Relaxed structures from a DFT study of these cases:
- a 2-atom Al cluster on bare C54-TiSi2(001)
- a single Al adatom on bare C54-TiSi2(001)
- a 3-atom Al cluster on bare C54-TiSi2(001)
- a 4-atom Al cluster on bare C54-TiSi2(001)
- a 5-atom Al cluster on bare C54-TiSi2(001)
- a 6-atom Al cluster on bare C54-TiSi2(001)

They can include metastable forms and reference structures, such as a clean host or a free molecule. Learned potentials proposed many of the starting structures, and made any amorphous part.

A slab (AlSi64Ti32), relaxed in r2SCAN+rVV10 with the first 48 atoms held:
97
Lattice="12.5473 0 0 -1.763 12.492 0 0 0 25" pbc="T T F"
Si 4.962 0.254 2
Ti 2.242 0.781 2
Si 12.07 1.307 2
Si 9.447 1.816 2
Ti 6.727 2.342 2
Si 4.008 2.869 2
Si 1.384 3.377 2
Ti 11.212 3.904 2
Si 8.493 4.43 2
Si 5.869 4.938 2
Ti 3.15 5.465 2
Si 0.43 5.992 2
Si 10.354 6.5 2
Ti 7.634 7.027 2
Si 4.915 7.553 2
Si 2.292 8.062 2
Ti -0.428 8.588 2
Si 9.4 9.115 2
Si 6.776 9.623 2
Ti 4.057 10.15 2
Si 1.338 10.676 2
Si -1.286 11.184 2
Ti 8.542 11.711 2
Si 5.822 12.238 2
Ti 0 0 4.127
Si 9.828 0.527 4.127
Si 7.204 1.035 4.127
Ti 4.485 1.562 4.127
Si 1.765 2.088 4.127
Si 11.689 2.596 4.127
Ti 8.97 3.123 4.127
Si 6.25 3.65 4.127
Si 3.627 4.158 4.127
Ti 0.907 4.684 4.127
Si 10.735 5.211 4.127
Si 8.111 5.719 4.127
Ti 5.392 6.246 4.127
Si 2.673 6.773 4.127
Si 0.049 7.281 4.127
Ti 9.877 7.807 4.127
Si 7.158 8.334 4.127
Si 4.534 8.842 4.127
Ti 1.814 9.369 4.127
Si -0.905 9.896 4.127
Si 9.019 10.404 4.127
Ti 6.299 10.93 4.127
Si 3.58 11.457 4.127
Si 0.956 11.965 4.127
Ti 2.717 3.131 6.238
Ti 8.086 9.362 6.24
Si 2.715 10.453 6.249
Ti 4.496 12.482 6.226
Si 3.519 0.59 6.283
Si 0.898 1.101 6.275
Ti 10.744 1.554 6.322
Si 8.055 2.036 6.251
Si 5.42 2.541 6.29
Si -0.051 3.696 6.311
Si 9.899 4.16 6.312
Ti 7.189 4.668 6.342
Si 4.508 5.17 6.254
Si 1.869 5.663 6.275
Ti -0.875 6.253 6.279
Si 8.956 6.795 6.305
Si 6.309 7.298 6.259
Ti 3.609 7.818 6.345
Si 0.915 8.315 6.256
Si 10.818 8.826 6.266
Si 5.356 9.948 6.288
Ti 0.022 10.948 6.346
Si 9.867 11.43 6.251
Si 7.24 11.91 6.28
Si 11.256 0.066 8.343
Ti 1.544 7.022 8.349
Ti 8.533 0.679 8.382
Si 7.608 3.074 8.386
Ti 5 3.85 8.389
Ti 9.452 5.524 8.443
Si 6.71 6.199 8.374
Si 4.196 6.292 8.371
Si 11.19 7.612 8.369
Ti 5.766 8.627 8.384
Si 0.585 9.424 8.393
Si 3.098 9.381 8.382
Ti 10.409 10.138 8.396
Si 4.885 11.28 8.439
Ti 2.173 11.783 8.38
Si -0.518 12.461 8.388
Si 5.843 1.162 8.451
Si 3.068 1.953 8.461
Ti 0.305 2.388 8.458
Si 10.114 2.921 8.456
Si 2.249 4.33 8.459
Si -0.265 5.072 8.496
Si 8.511 8.205 8.485
Si 7.664 10.55 8.451
Al 11.145 4.001 10.353

A slab (AlSi64Ti32), relaxed in r2SCAN+rVV10 with the first 48 atoms held:
97
Lattice="12.5473 0 0 -1.763 12.492 0 0 0 25" pbc="T T F"
Si 4.962 0.254 2
Ti 2.242 0.781 2
Si 12.07 1.307 2
Si 9.447 1.816 2
Ti 6.727 2.342 2
Si 4.008 2.869 2
Si 1.384 3.377 2
Ti 11.212 3.904 2
Si 8.493 4.43 2
Si 5.869 4.938 2
Ti 3.15 5.465 2
Si 0.43 5.992 2
Si 10.354 6.5 2
Ti 7.634 7.027 2
Si 4.915 7.553 2
Si 2.292 8.062 2
Ti -0.428 8.588 2
Si 9.4 9.115 2
Si 6.776 9.623 2
Ti 4.057 10.15 2
Si 1.338 10.676 2
Si -1.286 11.184 2
Ti 8.542 11.711 2
Si 5.822 12.238 2
Ti 0 0 4.127
Si 9.828 0.527 4.127
Si 7.204 1.035 4.127
Ti 4.485 1.562 4.127
Si 1.765 2.088 4.127
Si 11.689 2.596 4.127
Ti 8.97 3.123 4.127
Si 6.25 3.65 4.127
Si 3.627 4.158 4.127
Ti 0.907 4.684 4.127
Si 10.735 5.211 4.127
Si 8.111 5.719 4.127
Ti 5.392 6.246 4.127
Si 2.673 6.773 4.127
Si 0.049 7.281 4.127
Ti 9.877 7.807 4.127
Si 7.158 8.334 4.127
Si 4.534 8.842 4.127
Ti 1.814 9.369 4.127
Si -0.905 9.896 4.127
Si 9.019 10.404 4.127
Ti 6.299 10.93 4.127
Si 3.58 11.457 4.127
Si 0.956 11.965 4.127
Ti 6.262 0.006 6.239
Ti 2.707 3.118 6.239
Si 4.49 5.163 6.25
Si 2.716 10.452 6.249
Si 3.535 0.576 6.288
Si 0.913 1.06 6.256
Si 8.055 2.065 6.256
Si 5.433 2.547 6.289
Si -0.026 3.678 6.267
Si 9.863 4.207 6.276
Ti 7.168 4.685 6.333
Si 1.849 5.655 6.277
Ti -0.877 6.245 6.279
Si 8.939 6.815 6.309
Si 6.298 7.294 6.25
Ti 3.604 7.807 6.347
Si 0.909 8.32 6.25
Si 10.815 8.8 6.308
Ti 8.082 9.371 6.281
Si 5.357 9.96 6.277
Ti 0.038 10.931 6.334
Si 9.89 11.408 6.276
Si 7.231 11.939 6.266
Ti 10.758 1.562 6.355
Si 11.285 0.04 8.396
Ti 8.585 0.758 8.389
Ti 0.381 2.368 8.389
Si 10.23 3.083 8.396
Si 7.704 3.187 8.375
Ti 5.007 3.838 8.389
Si -0.294 4.941 8.376
Ti 9.42 5.55 8.44
Si 6.627 6.197 8.379
Si 4.139 6.253 8.374
Ti 1.511 7.008 8.351
Ti 5.696 8.607 8.351
Si 0.58 9.416 8.381
Si 3.069 9.362 8.373
Ti 10.336 10.064 8.437
Si 7.496 10.681 8.375
Ti 2.198 11.776 8.389
Si -0.497 12.433 8.376
Si 5.875 1.171 8.464
Si 3.092 1.952 8.464
Si 2.281 4.31 8.458
Si 11.345 7.523 8.488
Si 8.412 8.094 8.487
Si 4.923 11.305 8.459
Al 9.876 7.802 10.398

A slab (AlSi64Ti32), relaxed in r2SCAN+rVV10 with the first 48 atoms held:
97
Lattice="12.5473 0 0 -1.763 12.492 0 0 0 25" pbc="T T F"
Si 4.962 0.254 2
Ti 2.242 0.781 2
Si 12.07 1.307 2
Si 9.447 1.816 2
Ti 6.727 2.342 2
Si 4.008 2.869 2
Si 1.384 3.377 2
Ti 11.212 3.904 2
Si 8.493 4.43 2
Si 5.869 4.938 2
Ti 3.15 5.465 2
Si 0.43 5.992 2
Si 10.354 6.5 2
Ti 7.634 7.027 2
Si 4.915 7.553 2
Si 2.292 8.062 2
Ti -0.428 8.588 2
Si 9.4 9.115 2
Si 6.776 9.623 2
Ti 4.057 10.15 2
Si 1.338 10.676 2
Si -1.286 11.184 2
Ti 8.542 11.711 2
Si 5.822 12.238 2
Ti 0 0 4.127
Si 9.828 0.527 4.127
Si 7.204 1.035 4.127
Ti 4.485 1.562 4.127
Si 1.765 2.088 4.127
Si 11.689 2.596 4.127
Ti 8.97 3.123 4.127
Si 6.25 3.65 4.127
Si 3.627 4.158 4.127
Ti 0.907 4.684 4.127
Si 10.735 5.211 4.127
Si 8.111 5.719 4.127
Ti 5.392 6.246 4.127
Si 2.673 6.773 4.127
Si 0.049 7.281 4.127
Ti 9.877 7.807 4.127
Si 7.158 8.334 4.127
Si 4.534 8.842 4.127
Ti 1.814 9.369 4.127
Si -0.905 9.896 4.127
Si 9.019 10.404 4.127
Ti 6.299 10.93 4.127
Si 3.58 11.457 4.127
Si 0.956 11.965 4.127
Si 0.901 1.048 6.248
Ti 2.663 3.137 6.236
Ti 7.161 4.724 6.229
Si 4.411 5.268 6.245
Ti 3.603 7.801 6.234
Ti 8.112 9.358 6.225
Si 5.412 9.847 6.243
Si 9.893 11.416 6.247
Si 3.532 0.594 6.324
Si 5.412 2.673 6.281
Si -0.073 3.693 6.268
Si 9.836 4.221 6.281
Si 1.842 5.694 6.271
Ti 11.659 6.245 6.263
Si 8.936 6.812 6.274
Si 6.361 7.242 6.271
Si 0.912 8.275 6.264
Si 10.851 8.803 6.267
Si 2.786 10.34 6.33
Ti 0.08 10.917 6.339
Si 7.226 11.904 6.321
Ti 6.247 0.021 6.437
Ti 10.718 1.573 6.362
Si 8.004 2.15 6.365
Si 11.293 0.001 8.378
Ti 8.68 0.756 8.43
Ti 0.248 2.313 8.353
Si 10.048 3.12 8.421
Ti 4.662 4.043 8.397
Si 1.995 4.263 8.429
Si -0.481 4.91 8.421
Ti 9.403 5.618 8.426
Si 6.617 5.891 8.434
Si 4.185 6.665 8.44
Ti 1.429 6.925 8.403
Si 11.264 7.567 8.404
Si 8.688 8.221 8.403
Ti 6.004 8.533 8.39
Si 0.663 9.408 8.393
Ti 10.504 10.136 8.382
Si 4.957 10.805 8.423
Ti 2.291 11.72 8.427
Si -0.471 12.428 8.367
Si 5.367 1.641 8.47
Si 2.927 1.944 8.488
Si 3.23 8.969 8.493
Si 7.74 10.565 8.456
Al 7.423 3.428 8.588
Si 6.451 0.118 9.767

A slab (AlSi64Ti32), relaxed in RPBE with the first 48 atoms held:
97
Lattice="12.5473 0 0 -1.763 12.492 0 0 0 25" pbc="T T F"
Si 4.962 0.254 2
Ti 2.242 0.781 2
Si 12.07 1.307 2
Si 9.447 1.816 2
Ti 6.727 2.342 2
Si 4.008 2.869 2
Si 1.384 3.377 2
Ti 11.212 3.904 2
Si 8.493 4.43 2
Si 5.869 4.938 2
Ti 3.15 5.465 2
Si 0.43 5.992 2
Si 10.354 6.5 2
Ti 7.634 7.027 2
Si 4.915 7.553 2
Si 2.292 8.062 2
Ti -0.428 8.588 2
Si 9.4 9.115 2
Si 6.776 9.623 2
Ti 4.057 10.15 2
Si 1.338 10.676 2
Si -1.286 11.184 2
Ti 8.542 11.711 2
Si 5.822 12.238 2
Ti 0 0 4.127
Si 9.828 0.527 4.127
Si 7.204 1.035 4.127
Ti 4.485 1.562 4.127
Si 1.765 2.088 4.127
Si 11.689 2.596 4.127
Ti 8.97 3.123 4.127
Si 6.25 3.65 4.127
Si 3.627 4.158 4.127
Ti 0.907 4.684 4.127
Si 10.735 5.211 4.127
Si 8.111 5.719 4.127
Ti 5.392 6.246 4.127
Si 2.673 6.773 4.127
Si 0.049 7.281 4.127
Ti 9.877 7.807 4.127
Si 7.158 8.334 4.127
Si 4.534 8.842 4.127
Ti 1.814 9.369 4.127
Si -0.905 9.896 4.127
Si 9.019 10.404 4.127
Ti 6.299 10.93 4.127
Si 3.58 11.457 4.127
Si 0.956 11.965 4.127
Si 3.523 0.577 6.32
Si 0.911 1.084 6.317
Ti 10.748 1.555 6.339
Si 8.041 2.054 6.296
Si 5.423 2.551 6.325
Ti 2.711 3.132 6.282
Si 4.492 5.186 6.295
Si 1.866 5.676 6.317
Ti -0.876 6.251 6.309
Si 8.949 6.791 6.347
Si 6.32 7.291 6.299
Si 0.9 8.325 6.298
Si 10.819 8.824 6.313
Ti 8.087 9.359 6.283
Si 5.357 9.935 6.326
Si 2.727 10.438 6.291
Si 9.858 11.44 6.297
Si 7.241 11.92 6.319
Ti 4.501 12.484 6.27
Si -0.044 3.688 6.356
Si 9.901 4.155 6.355
Ti 7.185 4.67 6.356
Ti 3.607 7.817 6.354
Ti 0.023 10.944 6.358
Si 11.244 0.108 8.422
Si 6.697 6.151 8.441
Si 4.156 6.329 8.436
Ti 1.511 7.035 8.441
Si 3.105 9.324 8.446
Ti 8.521 0.696 8.465
Si 5.82 1.213 8.494
Si 3.121 1.911 8.506
Ti 0.35 2.382 8.544
Si 10.175 2.89 8.531
Si 7.651 3.157 8.461
Ti 5.001 3.867 8.472
Si 2.253 4.367 8.518
Ti 9.427 5.502 8.53
Si 11.199 7.585 8.452
Si 8.516 8.17 8.541
Ti 5.772 8.612 8.471
Si 0.562 9.476 8.457
Ti 10.39 10.138 8.479
Si 7.632 10.569 8.508
Si 4.908 11.256 8.498
Ti 2.186 11.763 8.467
Si -0.505 12.406 8.457
Si -0.321 5.077 8.57
Al 11.157 3.977 10.505

A slab (AlSi64Ti32), relaxed in PBEsol with the first 48 atoms held:
97
Lattice="12.5473 0 0 -1.763 12.492 0 0 0 25" pbc="T T F"
Si 4.962 0.254 2
Ti 2.242 0.781 2
Si 12.07 1.307 2
Si 9.447 1.816 2
Ti 6.727 2.342 2
Si 4.008 2.869 2
Si 1.384 3.377 2
Ti 11.212 3.904 2
Si 8.493 4.43 2
Si 5.869 4.938 2
Ti 3.15 5.465 2
Si 0.43 5.992 2
Si 10.354 6.5 2
Ti 7.634 7.027 2
Si 4.915 7.553 2
Si 2.292 8.062 2
Ti -0.428 8.588 2
Si 9.4 9.115 2
Si 6.776 9.623 2
Ti 4.057 10.15 2
Si 1.338 10.676 2
Si -1.286 11.184 2
Ti 8.542 11.711 2
Si 5.822 12.238 2
Ti 0 0 4.127
Si 9.828 0.527 4.127
Si 7.204 1.035 4.127
Ti 4.485 1.562 4.127
Si 1.765 2.088 4.127
Si 11.689 2.596 4.127
Ti 8.97 3.123 4.127
Si 6.25 3.65 4.127
Si 3.627 4.158 4.127
Ti 0.907 4.684 4.127
Si 10.735 5.211 4.127
Si 8.111 5.719 4.127
Ti 5.392 6.246 4.127
Si 2.673 6.773 4.127
Si 0.049 7.281 4.127
Ti 9.877 7.807 4.127
Si 7.158 8.334 4.127
Si 4.534 8.842 4.127
Ti 1.814 9.369 4.127
Si -0.905 9.896 4.127
Si 9.019 10.404 4.127
Ti 6.299 10.93 4.127
Si 3.58 11.457 4.127
Si 0.956 11.965 4.127
Si 8.052 2.052 6.249
Si 4.505 5.179 6.249
Ti 8.086 9.363 6.249
Si 2.714 10.443 6.245
Ti 4.5 12.482 6.238
Si 3.532 0.57 6.274
Si 0.896 1.092 6.27
Ti 10.747 1.554 6.3
Si 5.413 2.557 6.279
Ti 2.713 3.131 6.25
Si -0.038 3.683 6.303
Si 9.892 4.156 6.303
Ti 7.184 4.67 6.323
Si 1.857 5.679 6.269
Ti -0.876 6.255 6.278
Si 8.96 6.785 6.3
Si 6.308 7.295 6.253
Ti 3.608 7.817 6.321
Si 0.915 8.319 6.25
Si 10.805 8.834 6.262
Si 5.365 9.928 6.278
Ti 0.021 10.945 6.325
Si 9.868 11.442 6.252
Si 7.23 11.93 6.274
Si 11.233 0.111 8.346
Ti 1.495 7.034 8.35
Ti 8.503 0.71 8.379
Si 5.803 1.236 8.402
Si 3.137 1.876 8.413
Ti 0.352 2.378 8.45
Si 10.178 2.883 8.433
Si 7.642 3.155 8.375
Ti 4.984 3.87 8.385
Si 2.244 4.397 8.428
Ti 9.459 5.497 8.437
Si 6.708 6.154 8.359
Si 4.152 6.328 8.352
Si 11.185 7.618 8.367
Si 8.532 8.131 8.435
Ti 5.792 8.607 8.382
Si 3.112 9.321 8.359
Si 0.557 9.468 8.369
Ti 10.372 10.145 8.384
Si 7.608 10.606 8.409
Si 4.935 11.225 8.404
Ti 2.205 11.755 8.379
Si -0.501 12.414 8.371
Si -0.303 5.035 8.456
Al 11.159 3.976 10.36

A slab (Al2Si64Ti32), relaxed in r2SCAN+rVV10 with the first 48 atoms held:
98
Lattice="12.5473 0 0 -1.763 12.492 0 0 0 25" pbc="T T F"
Si 4.962 0.254 2
Ti 2.242 0.781 2
Si 12.07 1.307 2
Si 9.447 1.816 2
Ti 6.727 2.342 2
Si 4.008 2.869 2
Si 1.384 3.377 2
Ti 11.212 3.904 2
Si 8.493 4.43 2
Si 5.869 4.938 2
Ti 3.15 5.465 2
Si 0.43 5.992 2
Si 10.354 6.5 2
Ti 7.634 7.027 2
Si 4.915 7.553 2
Si 2.292 8.062 2
Ti -0.428 8.588 2
Si 9.4 9.115 2
Si 6.776 9.623 2
Ti 4.057 10.15 2
Si 1.338 10.676 2
Si -1.286 11.184 2
Ti 8.542 11.711 2
Si 5.822 12.238 2
Ti 0 0 4.127
Si 9.828 0.527 4.127
Si 7.204 1.035 4.127
Ti 4.485 1.562 4.127
Si 1.765 2.088 4.127
Si 11.689 2.596 4.127
Ti 8.97 3.123 4.127
Si 6.25 3.65 4.127
Si 3.627 4.158 4.127
Ti 0.907 4.684 4.127
Si 10.735 5.211 4.127
Si 8.111 5.719 4.127
Ti 5.392 6.246 4.127
Si 2.673 6.773 4.127
Si 0.049 7.281 4.127
Ti 9.877 7.807 4.127
Si 7.158 8.334 4.127
Si 4.534 8.842 4.127
Ti 1.814 9.369 4.127
Si -0.905 9.896 4.127
Si 9.019 10.404 4.127
Ti 6.299 10.93 4.127
Si 3.58 11.457 4.127
Si 0.956 11.965 4.127
Si 8.074 2.062 6.249
Ti 11.657 6.241 6.236
Ti 8.086 9.357 6.229
Si 9.874 11.396 6.25
Ti 6.287 0 6.263
Si 3.535 0.576 6.317
Si 0.92 1.009 6.319
Ti 10.762 1.544 6.345
Si 5.439 2.546 6.32
Ti 2.681 3.149 6.251
Si -0.023 3.681 6.303
Si 9.883 4.188 6.253
Ti 7.193 4.69 6.331
Si 4.491 5.173 6.268
Si 1.847 5.702 6.27
Si 8.929 6.818 6.287
Si 6.298 7.311 6.252
Si 0.894 8.318 6.257
Si 10.822 8.793 6.279
Si 5.346 9.943 6.267
Si 2.714 10.47 6.279
Ti 0.02 10.917 6.303
Si 7.243 11.905 6.275
Ti 3.597 7.822 6.358
Ti 8.669 0.76 8.362
Si 3.11 2.046 8.417
Ti 0.389 2.355 8.444
Si 10.234 3.086 8.37
Si 7.723 3.157 8.376
Ti 5.062 3.886 8.446
Si 2.134 4.47 8.385
Ti 9.356 5.515 8.387
Si 6.682 6.22 8.379
Si 4.149 6.301 8.379
Ti 1.427 7.023 8.393
Si 11.258 7.424 8.447
Si 8.443 8.16 8.444
Ti 5.753 8.63 8.374
Si 3.044 9.355 8.4
Si 0.505 9.462 8.357
Ti 10.344 10.039 8.394
Si 7.664 10.564 8.433
Si 5.08 11.224 8.398
Si 9.536 12.475 8.377
Si 5.982 1.175 8.526
Si -0.464 5.053 8.455
Ti 2.201 11.806 8.465
Si -0.534 12.224 8.475
Al 2.087 0.985 10.382
Al 4.557 1.856 10.419

A slab (Al2Si64Ti32), relaxed in RPBE with the first 48 atoms held:
98
Lattice="12.5473 0 0 -1.763 12.492 0 0 0 25" pbc="T T F"
Si 4.962 0.254 2
Ti 2.242 0.781 2
Si 12.07 1.307 2
Si 9.447 1.816 2
Ti 6.727 2.342 2
Si 4.008 2.869 2
Si 1.384 3.377 2
Ti 11.212 3.904 2
Si 8.493 4.43 2
Si 5.869 4.938 2
Ti 3.15 5.465 2
Si 0.43 5.992 2
Si 10.354 6.5 2
Ti 7.634 7.027 2
Si 4.915 7.553 2
Si 2.292 8.062 2
Ti -0.428 8.588 2
Si 9.4 9.115 2
Si 6.776 9.623 2
Ti 4.057 10.15 2
Si 1.338 10.676 2
Si -1.286 11.184 2
Ti 8.542 11.711 2
Si 5.822 12.238 2
Ti 0 0 4.127
Si 9.828 0.527 4.127
Si 7.204 1.035 4.127
Ti 4.485 1.562 4.127
Si 1.765 2.088 4.127
Si 11.689 2.596 4.127
Ti 8.97 3.123 4.127
Si 6.25 3.65 4.127
Si 3.627 4.158 4.127
Ti 0.907 4.684 4.127
Si 10.735 5.211 4.127
Si 8.111 5.719 4.127
Ti 5.392 6.246 4.127
Si 2.673 6.773 4.127
Si 0.049 7.281 4.127
Ti 9.877 7.807 4.127
Si 7.158 8.334 4.127
Si 4.534 8.842 4.127
Ti 1.814 9.369 4.127
Si -0.905 9.896 4.127
Si 9.019 10.404 4.127
Ti 6.299 10.93 4.127
Si 3.58 11.457 4.127
Si 0.956 11.965 4.127
Ti 6.286 0.002 6.301
Si 8.066 2.069 6.288
Ti 2.684 3.143 6.297
Si -0.029 3.672 6.339
Si 9.896 4.172 6.292
Ti 7.192 4.69 6.346
Si 4.476 5.188 6.309
Si 1.843 5.706 6.315
Ti 11.66 6.241 6.28
Si 8.931 6.805 6.322
Si 6.307 7.301 6.293
Si 0.884 8.331 6.305
Si 10.823 8.802 6.317
Ti 8.088 9.356 6.273
Si 5.35 9.933 6.306
Si 2.726 10.452 6.319
Ti 0.021 10.922 6.322
Si 9.861 11.415 6.295
Si 7.247 11.916 6.31
Si 3.537 0.567 6.36
Si 0.927 1.006 6.362
Ti 10.764 1.545 6.356
Si 5.433 2.556 6.361
Ti 3.597 7.82 6.363
Si 11.318 0.049 8.449
Ti 8.647 0.758 8.446
Si 10.238 3.034 8.434
Si 7.7 3.188 8.438
Si 6.682 6.174 8.444
Si 4.129 6.354 8.443
Si 0.506 9.524 8.437
Si 3.119 2.015 8.501
Ti 0.39 2.348 8.531
Ti 5.041 3.901 8.528
Si 2.164 4.47 8.467
Si -0.464 5.016 8.51
Ti 9.351 5.489 8.468
Ti 1.401 7.028 8.48
Si 11.208 7.452 8.498
Si 8.488 8.117 8.494
Ti 5.778 8.626 8.461
Si 3.067 9.296 8.465
Ti 10.338 10.056 8.478
Si 7.664 10.603 8.483
Si 5.052 11.207 8.462
Ti 2.224 11.787 8.546
Si 5.949 1.202 8.587
Si -0.492 12.176 8.564
Al 2.063 0.979 10.524
Al 4.566 1.87 10.566

A slab (Al2Si64Ti32), relaxed in PBEsol with the first 48 atoms held:
98
Lattice="12.5473 0 0 -1.763 12.492 0 0 0 25" pbc="T T F"
Si 4.962 0.254 2
Ti 2.242 0.781 2
Si 12.07 1.307 2
Si 9.447 1.816 2
Ti 6.727 2.342 2
Si 4.008 2.869 2
Si 1.384 3.377 2
Ti 11.212 3.904 2
Si 8.493 4.43 2
Si 5.869 4.938 2
Ti 3.15 5.465 2
Si 0.43 5.992 2
Si 10.354 6.5 2
Ti 7.634 7.027 2
Si 4.915 7.553 2
Si 2.292 8.062 2
Ti -0.428 8.588 2
Si 9.4 9.115 2
Si 6.776 9.623 2
Ti 4.057 10.15 2
Si 1.338 10.676 2
Si -1.286 11.184 2
Ti 8.542 11.711 2
Si 5.822 12.238 2
Ti 0 0 4.127
Si 9.828 0.527 4.127
Si 7.204 1.035 4.127
Ti 4.485 1.562 4.127
Si 1.765 2.088 4.127
Si 11.689 2.596 4.127
Ti 8.97 3.123 4.127
Si 6.25 3.65 4.127
Si 3.627 4.158 4.127
Ti 0.907 4.684 4.127
Si 10.735 5.211 4.127
Si 8.111 5.719 4.127
Ti 5.392 6.246 4.127
Si 2.673 6.773 4.127
Si 0.049 7.281 4.127
Ti 9.877 7.807 4.127
Si 7.158 8.334 4.127
Si 4.534 8.842 4.127
Ti 1.814 9.369 4.127
Si -0.905 9.896 4.127
Si 9.019 10.404 4.127
Ti 6.299 10.93 4.127
Si 3.58 11.457 4.127
Si 0.956 11.965 4.127
Si 8.077 2.066 6.243
Si 9.885 4.176 6.246
Ti 11.661 6.242 6.249
Si 6.295 7.303 6.249
Ti 8.085 9.356 6.246
Si 9.868 11.415 6.248
Si 3.546 0.564 6.31
Si 0.917 1.009 6.313
Ti 10.761 1.546 6.321
Si 5.426 2.556 6.313
Ti 2.683 3.148 6.252
Si -0.018 3.663 6.29
Ti 7.195 4.689 6.314
Si 4.493 5.177 6.262
Si 1.831 5.709 6.27
Si 8.941 6.797 6.272
Ti 3.597 7.82 6.332
Si 0.897 8.328 6.259
Si 10.813 8.81 6.27
Si 5.361 9.927 6.261
Si 2.709 10.461 6.273
Ti 0.017 10.918 6.285
Si 7.235 11.925 6.263
Ti 4.526 12.49 6.264
Si 11.311 0.054 8.368
Ti 8.63 0.764 8.358
Si 3.123 2 8.389
Ti 0.408 2.344 8.436
Si 10.242 3.034 8.351
Si 7.692 3.187 8.36
Ti 5.027 3.897 8.438
Si 2.17 4.476 8.387
Si -0.446 4.976 8.408
Ti 9.37 5.483 8.378
Si 6.686 6.171 8.362
Si 4.125 6.343 8.36
Ti 1.387 7.025 8.387
Si 11.186 7.494 8.402
Si 8.523 8.077 8.398
Ti 5.799 8.622 8.371
Si 3.075 9.306 8.38
Si 0.501 9.513 8.357
Ti 10.325 10.076 8.385
Si 7.651 10.647 8.386
Si 5.049 11.185 8.38
Si 5.937 1.217 8.482
Ti 2.226 11.79 8.461
Si -0.487 12.183 8.463
Al 2.075 0.99 10.38
Al 4.552 1.873 10.419

A slab (Al3Si64Ti32), relaxed in r2SCAN+rVV10 with the first 48 atoms held:
99
Lattice="12.5473 0 0 -1.763 12.492 0 0 0 25" pbc="T T F"
Si 4.962 0.254 2
Ti 2.242 0.781 2
Si 12.07 1.307 2
Si 9.447 1.816 2
Ti 6.727 2.342 2
Si 4.008 2.869 2
Si 1.384 3.377 2
Ti 11.212 3.904 2
Si 8.493 4.43 2
Si 5.869 4.938 2
Ti 3.15 5.465 2
Si 0.43 5.992 2
Si 10.354 6.5 2
Ti 7.634 7.027 2
Si 4.915 7.553 2
Si 2.292 8.062 2
Ti -0.428 8.588 2
Si 9.4 9.115 2
Si 6.776 9.623 2
Ti 4.057 10.15 2
Si 1.338 10.676 2
Si -1.286 11.184 2
Ti 8.542 11.711 2
Si 5.822 12.238 2
Ti 0 0 4.127
Si 9.828 0.527 4.127
Si 7.204 1.035 4.127
Ti 4.485 1.562 4.127
Si 1.765 2.088 4.127
Si 11.689 2.596 4.127
Ti 8.97 3.123 4.127
Si 6.25 3.65 4.127
Si 3.627 4.158 4.127
Ti 0.907 4.684 4.127
Si 10.735 5.211 4.127
Si 8.111 5.719 4.127
Ti 5.392 6.246 4.127
Si 2.673 6.773 4.127
Si 0.049 7.281 4.127
Ti 9.877 7.807 4.127
Si 7.158 8.334 4.127
Si 4.534 8.842 4.127
Ti 1.814 9.369 4.127
Si -0.905 9.896 4.127
Si 9.019 10.404 4.127
Ti 6.299 10.93 4.127
Si 3.58 11.457 4.127
Si 0.956 11.965 4.127
Ti 6.246 0.025 6.247
Ti 2.699 3.131 6.227
Si 9.887 4.177 6.249
Si 4.475 5.192 6.249
Ti 11.663 6.238 6.227
Ti 8.116 9.344 6.247
Si 3.553 0.563 6.297
Si 0.917 1.083 6.251
Ti 10.757 1.577 6.306
Si 8.062 2.037 6.272
Si 5.435 2.576 6.265
Si -0.038 3.694 6.277
Si 1.853 5.675 6.277
Si 8.927 6.793 6.265
Si 6.3 7.332 6.272
Ti 3.604 7.792 6.306
Si 0.897 8.285 6.25
Si 10.808 8.806 6.298
Si 5.343 9.945 6.314
Si 2.72 10.394 6.313
Ti 0.026 10.93 6.348
Si 9.879 11.467 6.313
Si 7.256 11.916 6.314
Ti 7.181 4.684 6.355
Si 1.305 0.014 8.375
Ti 8.66 0.74 8.445
Si 5.707 1.358 8.386
Si 3.123 1.944 8.445
Ti 0.451 2.449 8.394
Si 10.289 3.054 8.353
Si 7.74 3.158 8.389
Ti 5.02 3.897 8.384
Si 2.334 4.341 8.427
Si -0.519 5.027 8.427
Ti 9.341 5.472 8.384
Si 6.622 6.211 8.389
Si 4.072 6.315 8.353
Ti 1.363 6.92 8.393
Si 11.238 7.425 8.445
Si 8.654 8.011 8.386
Ti 5.702 8.629 8.445
Si 0.509 9.354 8.375
Ti 10.398 10.126 8.435
Si 7.69 10.412 8.431
Si 4.909 11.449 8.431
Ti 2.2 11.735 8.435
Si 11.372 0.275 8.461
Si 2.99 9.094 8.461
Al 3.79 10.371 10.381
Al 6.299 10.93 10.401
Al 8.808 11.49 10.381
